GGA-PBEsol predicts that Zn2SeTe in No. 156 has an a-axis lattice constant of 4.131 angstrom, a unit cell dimension c of 6.795 angstrom, a mass per unit volume of 5.577 g cm⁻³, a mean NN distance of 2.489 angstrom and a Zn–neighbour distance averaged over the 4 closest atoms of 2.538 angstrom.
PET-MAD-S 1.6 (machine-learned potential) gives PdSeS in No. 29 (remark: doubtful: it relaxed to a cell whose proportions differ from the given one's by over 8%) a frequency of the lowest Γ-point optical mode (negative values denote imaginary frequencies) of 23.06 cm-1.
r²SCAN predicts that the (010) surface of HfTiVN3 in Imm2 (6.5 Å film) has a density of states within about 0.2 eV of the Fermi energy of 0.452 states/eV per atom and a spin polarization P close to the Fermi level of 30.71 %.
GGA-PBE gives zinc-blende AlP in No. 216 an atomic volume of 21.1 Å³ per atom.
GGA-PBEsol predicts that In2Al2AsSb3 in Amm2 has a K_0 of 48 GPa.
PBE+D3(BJ) gives the neutral point defect v_W (next to 6 Se) in W2SSe3 in No. 164 (36-atom cell) an average outward movement of the atoms coordinating the defect site of -0.073 angstrom and a displacement d_max of the most displaced host atom of 0.083 angstrom.
GGA-PBEsol gives the point defect Sb_Te in SnGeSTe in No. 160 (1 in 7) a substitution energy E_sub of 0.86 eV.
optB86b-vdW predicts that a sheet of MoSeS in C2/m (1 layer) has an E_vac − E_CBM of 4.05 eV.
DFT-LDA predicts that Zr2HfTiO8 in No. 71 has a Hf–neighbour distance averaged over the 6 closest atoms of 2.062 angstrom.
AM05 gives TiGaO3 in R3c a density of states within about 0.4 eV of the Fermi energy of 0.530 states/eV per atom, a spin polarization P close to the Fermi level of 88.47 % and a largest single-site spin moment (m_max) of 0.850 Bohr magnetons.
MS2 predicts that an ultrathin sheet of GeBi2Te4 in No. 160 (1 layer) (remark: doubtful: it includes the strain energy of another functional's geometry) has a formation energy per atom of -0.14 eV/atom.
GGA-PBEsol gives the neutral point defect v_B in B2SbAs in No. 115 (32-atom cell) an average outward movement of the atoms coordinating the defect site of -0.070 angstrom and a displacement d_max of the most displaced host atom of 0.211 angstrom.
DFT-LDA gives SbGaSe2Te in R3m a density of states within about 0.2 eV of the Fermi energy of 0.172 states/eV per atom.
r²SCAN gives the (110) thortveitite-type Y2Si2O7 surface (5.4 Å film) a surface energy γ of 1.23 J m-2.
r²SCAN gives the point defect Cd_Al (4-fold site) in Al2CTe in No. 160 (1 in 32) a substitution energy E_sub of 1.49 eV.
GGA-PBE gives Hg4Zn4S7Se in No. 156 an a-axis lattice constant of 4.049 angstrom and a unit cell dimension c of 26.86 angstrom.
vdW-DF-C09 predicts that an ultrathin sheet of ZrSSe in No. 156 (1 layer) has a cleavage energy E_cl of 0.45 J m-2.
optB88-vdW predicts that the neutral point defect Ga_Si in Li2Ga2SiGe in No. 115 (24-atom cell, from the pure elements) (remark: doubtful: it includes the strain energy of another functional's geometry) has a defect formation energy of -0.30 eV.
WC predicts that rock-salt HfC has an atomic volume of 12.3 Å³ per atom.
DFT-LDA predicts that the point defect Bi_Se (next to 3 Sn) in TiSnSe4 in No. 164 (6.25% Bi) has a density of states within about 0.4 eV of the Fermi energy of 0.353 states/eV per atom.
GGA-PBE gives the neutral point defect v_In (site 1 of 2) in In2Ga3AlSb6 in No. 156 (36-atom cell) (remark: doubtful: the moment doesn't fit the electron count, so bands are partly filled on this k-mesh) a computed HOMO-LUMO gap of 0.000 eV.
DFT-LDA predicts that the (11-20) LaYO3 surface in No. 156 (3.8 Å film) has an IP of 4.59 eV.
GGA-PBEsol predicts that the (11-20) CdPbSTe surface in No. 160 (6.3 Å film) has a surface energy γ of 0.27 J m-2.
r²SCAN predicts that the (010) PdNiSi surface in No. 38 (11.2 Å film) has a density of states within about 0.2 eV of the Fermi energy of 0.328 states/eV per atom.